As2S4Sr (P1), neutral Cu interstitial, 35-atom cell, from the pure elements
functional: DFT (r2SCAN)
energy of formation: 0.42 eV

SnGe9Si6 (R3m), neutral Ge vacancy (site 8 of 9), 48-atom cell, from the pure elements
functional: hybrid DFT (HSE06)
remark: doubtful: it includes the strain energy of another functional's geometry
energy of formation: 3.16 eV